the reaction Rh(CH2CHCHCH2)(Cp)* → Rh(CH2CHCHCH2)* + (Cp)* on Rh(211) was studied in RPBE//rev-vdW-DF2 (remark: this method puts whole depositions too far uphill), where its energy change of the surface reaction, each species adsorbed on its own equals -1.53 eV.
One Kr atom in compacted amorphous SiO2 (at one cell's lowest site, centred 2.73 Å from the nearest atom of the undisturbed glass, closest contact Kr to O 2.93 Å, at rest) was studied in r2SCAN+rVV10 (remark: the glass is a bond-switching model), where its harmonic vibrational frequency of the guest's highest mode with the glass atoms frozen equals 110 cm-1, its guest harm. vib. freq. (2nd highest, glass fixed) equals 100 cm-1 and its 3rd highest harmonic frequency of the guest (host atoms fixed) equals 80 cm-1.
the gas-phase dissociative electron attachment e⁻ + LaOBr → LaO + Br⁻ was studied in CCSD(T)//ωB97X-D3(BJ) (remark: not checked against measurements), where its thermodynamic threshold energy at 0 K equals 0.93 eV.
Within ωB97X-D3(BJ), the product complex of the gas-phase protolysis Rh(C2H4)2(acac) + HCl → Rh(C2H4)2Cl + Hacac (singlet; Hacac: acetylacetone (enol), acac: acetylacetonate) is found to have a Rh-O bond length (bond that breaks during the reaction) of 2.14 Å, a Rh-O MBO (bond broken on reaction) of 0.18, a H-Cl bond length (bond that breaks during the reaction) of 4.12 Å, a H-Cl MBO (bond broken on reaction) of 0.00, a distance between the Rh and Cl atoms that become bonded in the reaction of 2.33 Å and a Rh-Cl MBO (bond formed on reaction) of 0.74.